Calculated properties

## gallium zinc oxide (amorphous, 1 Ga per 2 Zn), O atom (bonded to 1 Ga and 2 Zn; to 2 Ga and 1 Zn without the defect; 2.31 Å from the defect) at interstitial H (charge -1; as a hydroxyl; nearest metals Ga at 2.4 Å, Zn at 2.4 Å, Zn at 2.5 Å, Zn at 2.6 Å and Zn at 2.7 Å)
r2SCAN results
remark: such values missed their lab check; a learned potential made the glass; metals trap two of the electrons, and in HSE06 such forms are almost never as stable as charge +1
¹⁷O quadrupole coupling C_Q (eQV_zz/h): 4.95 MHz
quadrupolar asymmetry parameter ηQ: 0.34

## bare GaN(10-10), ordered monolayer of the thiol C12H10S (R-SH → RS* + H*, R = biphenyl-4-yl, H* on a surface anion)
rev-vdW-DF2 results
remark: this kind of calculation missed its lab check
most stable coverage by energy per molecule (among 2.43, 3.04 and 4.06): 2.43 molecules/nm²

## reaction Mo((CH3)3CN)2Cl2* → Mo((CH3)3CN)2Cl* + Cl* on Mo(110) precovered with 5.7 CH3 per nm², surface cell area 1.75 nm²
rev-vdW-DF2 results
remark: this method missed its lab check on clean surfaces' barriers; a ligand has nearly left the adsorbed molecule; the saddle has no imaginary mode on a rigid slab
Ea from the adsorbed reactant: 0.22 eV

## HfN (space group Fm-3m), freestanding (100) thin film (t = 1.13 nm), thickness of 5 atomic planes
RPBE on rescaled r²SCAN geometries results
remark: not checked against measurements
per-atom excess energy E_exc vs. bulk (0 K): 0.164 eV/atom
energy relative to bulk, normalised to the nominal surface area (T = 0 K): 1.27 J m-2

## Cu substituting for Ni at the NiAl(110)/Si-terminated 3C-SiC(111) coincidence interface, solute occupying the most compressed Ni site, one per 1.16 nm², surface cells matched 10:14, rotated by 10.9°, SiC strained 1.4% and -0.6%
r2SCAN results
remark: not checked against measurements; an idealized interface, with no sites tried inside the SiC
bulk-to-segregation-site energy difference for the solute, substitutional in bulk NiAl as reference (negative = exothermic segregation): 0.04 eV

## cubic Sc2O3 (space group Ia-3), N on O's site next to a vacancy of Sc, charge 0, C1 symmetry
RPBE at r²SCAN's lattice results
d(N–O) at the defect: 1.260 Å

## reaction Ru(PhEt)(chd)* → Ru(cyclo[C(CH2CH2)CHCHCHCHCH])(chd)* + H* on Ru(10-15) precovered with 1.2 PhEt per nm², 1.69 nm² cell, PhEt: ethylbenzene, chd: 1,3-cyclohexadiene
harmonic transition-state theory on optB88-vdW//rev-vdW-DF2 results
remark: the same calculation in rev-vdW-DF2 missed its lab check on clean surfaces' barriers; an adsorbate's ring lies on the surface, and has nearly left its metal; may be too fast, as any rise to the separated fragments isn't counted
base-10 logarithm of the forward reaction rate constant in s⁻¹ at 200 °C: 1.5
base-10 logarithm of the forward reaction rate constant in s⁻¹ at 300 °C: 3.4
base-10 logarithm of the forward reaction rate constant in s⁻¹ at 400 °C: 4.7

## gas-phase ion-pair formation e⁻ + As(NHMe)3 → As(NHMe)2⁻ + NHMe⁺ (rearranged) + e⁻
B2GP-PLYP-D3(BJ)//ωB97X-D3(BJ) results
remark: not checked against measurements
thermochemical onset at 0 K: 7.95 eV

## polar orthorhombic HfO2 (space group Pca21), La(Hf)–V(O) pair, charge 0, spin 1/2, on the O site with 3 Hf at a mean 2.10 Å, about C1 symmetry, nucleus: La with 7 O at 2.30 to 2.82 Å, part of the defect, 3.68 Å from the atom with the most spin
r²SCAN on HSE06 geometries results
remark: hardly checked against measurements for such a metal; the electron may be partly the host's own; the isotropic part lacks core polarization
A_iso(¹³⁹La): 417 MHz
anisotropic ¹³⁹La hyperfine coupling constant b (A∥ = a + 2b): 45.1 MHz

## α-cristobalite SiO2(101) with 4.9 single silanols per nm², band of the bend of OH bonded to Si (mixed with the Si-O stretch of OH bonded to Si; motion of the slab's own bonds; one mode per cell) at the reacting site before the step O-H* + Hf(NEt2)4 → O-Hf(NEt2)3* + HNEt2, 1.6 nm² cell
r²SCAN+rVV10 results
assigned motion's contribution to the vibrational band: 61 %

## CH3N(CH3)CH2C(CH3)O on Al-terminated Ni2Al3(10-11)
rev-vdW-DF2 results
nearest surface Al distance from adsorbate C: 2.07 Å
nearest surface Al distance from adsorbate O: 1.79 Å
nearest surface Al distance from adsorbate N: 2.15 Å
length of the C–C bond in the adsorbed state: 1.53 Å
C–O bond distance in the adsorbate: 1.44 Å
longest C–N bond in the adsorbed species: 1.51 Å

## GaSb-I, Fe(Ga), q = -1, 4 unpaired spins
r2SCAN results
Fe self-force constant (same in all directions): 7.7 eV/Å²

## Si-O hydrolysis step in acidic wet etching of SiO2 (modeled by the Si(OH)2F-OSi(OH)3 cluster) with aqueous H3O⁺, no explicit water beyond the model, etchant concentration 1 mol·L⁻¹, associative mechanism
PBE0-D3(BJ)/SMD//B3LYP-D4 results
remark: this method missed its lab check; the change with temperature is unreliable; with so few waters the barrier may be far off
log10 of the Eyring rate constant per bond (s⁻¹) at 80 °C and 1 M etchant: -2.5
log10 of the Eyring rate constant per bond (s⁻¹) at 160 °C and 1 M etchant: 0.2

## W2C (space group P-31m), Ca migration by the vacancy mechanism, on W's site, paired with a vacancy of W
r2SCAN results
remark: not checked against measurements
vacancy–solute binding energy, positive for attraction: 0.61 eV

## (110)-oriented aluminum with 6.7 × 10¹⁴ fluorine atoms/cm² added to its bare surface, recoil ejection of F from the surface, 0.90 nm² slab at 0 K, outermost F with 1 bond to substrate Al, launched at 8.173 eV along the outward normal, single run
r²SCAN molecular dynamics results
elevation of F relative to its starting height at an elapsed time of 6.17 fs: 0.53 Å
elevation of F relative to its starting height at an elapsed time of 13.52 fs: 1.07 Å
elevation of F relative to its starting height at an elapsed time of 21.04 fs: 1.51 Å
elevation of F relative to its starting height at an elapsed time of 32.37 fs: 2.04 Å
elevation of F relative to its starting height at an elapsed time of 46.26 fs: 2.57 Å
elevation of F relative to its starting height at an elapsed time of 59.25 fs: 3.01 Å

## N,N'-dimethylacetamidinate (Me-amd) overlayer on the Al-terminated NiAl(100) surface, 1.49 nm² cell, Me-amd: N,N'-dimethylacetamidinate
r²SCAN+rVV10//rev-vdW-DF2 results
remark: not checked against measurements; a forced packing, past saturation
ΔEf per adsorbate at θ = 4.7 nm⁻² (ref. CH4(g), NH3(g), H2(g)): 3.76 eV

## OH/NH-terminated β-Si3N4(0001) with 6.0 OH nm⁻² and 6.0 NH nm⁻², C atom (in C11H24N3Zr; bonded to H, 2 C and Zr; one of 5 alike) of reacted ZrCp(NMe2)3 (turned into C11H24N3Zr (with H from the slab, on O)), θ = 0.67 nm⁻²
HSE06 ΔSCF on r²SCAN+rVV10 geometries results
remark: its lab check passed, but had no case like this; the surface is metastable, as it has a lower form; other products may be lower
BE(C 1s) relative to E_vac of the surface prior to adsorption (single-line experimental calibration): 289.90 eV

## amorphous-phase Ti36Si54N10, formed by rapid cooling of the melt
LDA on PBEsol geometries results
remark: a learned potential made the glass
DOS at the Fermi level: 0.52 states/(eV atom)

## monoclinic Ga2O3, F(O)–V(Ga) pair, 4 O around the Ga site (mean 1.84 Å) and 3 Ga around the O site (mean 1.91 Å), M = 3 μ_B for charge +1, 2 μ_B for charge 0, charge 0 in its metastable form
HISS + one-dimensional multiphonon theory with HSE06 coupling results
remark: the spin is unsure; the host also self-traps holes; other routes probably dominate; such values missed their lab check badly, and real capture can be far faster
σp (direct multiphonon, 300 K, q = 0): 4.3e-18 cm²

## amorphous Ga-Zn oxide (Ga:Zn = 1:1), Zn atom (bonded to 4 O; 2.82 Å from the defect) at interstitial H (charge -1; as H on metal; nearest metals Zn at 1.7 Å, Zn at 1.7 Å, Zn at 2.8 Å, Zn at 3.1 Å and Ga at 3.2 Å)
r2SCAN results
remark: such values missed their lab check; a learned potential made the glass; usually not the lowest form at this charge
zinc-67 quadrupolar coupling C_Q: -21.1 MHz
quadrupolar asymmetry parameter ηQ: 0.89

## clean 2×1-reconstructed Si(001) surface, band of the symmetric Si-Cl stretch of Cl bonded to Si (mixed with the Si-Si stretch of Si bonded to three Cl and Si; the higher in wavenumber of 2 such; one mode per cell) at the reacting site after the step SiHCl3(g) → SiCl3* + H* (at the two atoms of one dimer (bare Si and bare Si)), cell area 2.4 nm²
r²SCAN+rVV10 results
remark: the product may have lower forms
mean bond length ⟨r⟩ of the stretching bonds: 2.055 Å
longitudinal Cartesian force constant between the bonded atoms: 13.8 eV/Å²
assigned motion's contribution to the vibrational band: 43 %

## H_i point defect near the interface of a-La2O3 on a-HfO2, 2.6 Å into a-HfO2 from interface 1, q = +1: 1 O neighbors, q = -1: 1 Hf + 2 La neighbors, EF = E_VBM(a-La2O3), H2 molecule reference
HISS results
remark: one site in one model; its depth differs with its charge; not checked against measurements
ΔEf, charge state -1: 3.70 eV

## CHCHCHC(ads) → CCHCHC(ads) + H(ads) on the Rh(100) surface
r²SCAN+rVV10//rev-vdW-DF2 results
remark: the same calculation in rev-vdW-DF2 missed its lab check
Ea from the adsorbed reactant: 0.28 eV

## monoclinic ZrO2 (space group P21/c), Al(Zr)–La(Zr) pair, -1 charge state, S = 1/2, symmetry close to C1
r²SCAN on HSE06 geometries results
remark: this charge is never the stable one
sum of Al atomic spin populations: 0.00 electrons
sum of La atomic spin populations: 0.01 electrons
sum of O atomic spin populations: 1.01 electrons
sum of Zr atomic spin populations: -0.03 electrons

## B4 ZnO, Ag(Zn)–V(Zn) pair, charge -2, spin 1/2, about Cs symmetry, nucleus: Ag with 4 O at 1.97 to 2.39 Å, part of the defect and with the most spin
HSE06 results
integrated spin magnetization in the atom's Voronoi volume: 0.454 electrons
local s-channel spin population (PAW-sphere projection): 0.019 electrons
p contribution to the site's PAW-sphere spin magnetisation: 0.001 electrons
integrated d spin density inside the atomic PAW sphere: 0.392 electrons

## SnSSe (S-Sn-Se from the bottom) on PtSe2 bilayer as its top layer slides from the AbC AbC into the AbC BcA stacking, site order bottom to top, uppercase = anion, coherently strained layers
LDA results
remark: not checked against measurements
lattice parameter: 3.687 Å

## amorphous Ga-Zn oxide (Ga:Zn = 5:1), O atom (bonded to 2 Ga and 1 Zn; 2.84 Å from the defect) at interstitial H (charge -1; as H on metal; nearest metals Ga at 1.5 Å, Ga at 2.4 Å, Ga at 2.6 Å, Ga at 3.0 Å and Ga at 3.1 Å)
LAK on r²SCAN geometries results
remark: such values missed their lab check; a learned potential made the glass; usually not the lowest form at this charge
¹⁷O quadrupole coupling C_Q (eQV_zz/h): 4.46 MHz

## ZB InP, C diffusing interstitially, path: the lowest for long-range travel, charge +2
PBEsol results
migration energy: 1.02 eV

## La2O3(0001) (hexagonal phase, clean surface), O atom (bonded to H and C, and to La of the surface; donating an H bond to O) of intact adsorbed acetylacetone (enol), θ = 0.83 nm⁻²
r²SCAN ΔSCF on r²SCAN+rVV10 geometries results
remark: its lab check passed, but had no case like this; at best metastable, as a reacted form is lower; a little less sure, as it converged slowly
BE(O 1s) relative to E_vac of the surface prior to adsorption (single-line experimental calibration): 536.68 eV

## rhombohedral AlLaO3 (space group R-3c), Fe(Al), net spin moment: 5 μB for charge 0, 4 μB for charge -1
HISS results
generalised configuration coordinate offset ΔQ between the 0 and -1 charge states: 1.97 amu^½ Å
maximum atomic displacement between charge states 0 and -1: 0.09 Å

## an O vacancy with added H near the interface of Al2SiO5 on GaN(0001), 1.1 Å into the amorphous Al2SiO5 from interface 2, the N face, (000-1), of GaN against Al2SiO5
r2SCAN results
remark: one site in one model; not checked against measurements
binding energy of H relative to a free H atom (positive if bound), charge state +1 before and after binding: 3.71 eV
binding energy relative to an isolated H atom with the Fermi level at the conduction band minimum of GaN (positive = bound): 2.62 eV

## gaseous Mo(NtBu)2Cl, name: bis(tert-butylimido)chloromolybdenum
binary-encounter-Bethe (BEB) theory on G0W0 levels//ωB97X-D3(BJ) results
remark: not checked against measurements
total ionisation cross section σ_ion for 10 eV electrons: 0.370 Å²
total ionisation cross section σ_ion for 12 eV electrons: 1.62 Å²
total ionisation cross section σ_ion for 15 eV electrons: 5.54 Å²
total ionisation cross section σ_ion for 20 eV electrons: 13.9 Å²
total ionisation cross section σ_ion for 30 eV electrons: 25.5 Å²
total ionisation cross section σ_ion for 50 eV electrons: 34.7 Å²